Formula	Symmetry	System	Functional	Lowest optical phonon at the zone centre (negative if imaginary) [cm⁻¹]
AlB2N3	P63/mmc	-	PBE+D3(BJ)	-300.1
Al3P2As	P3m1	-0.75% [0001] uniaxial strain	GFN1-xTB (tight binding)	59.88